CdVAlO4 (Imma); HSE06; highest spin magnetic moment among all atomic sites: 1.669 μB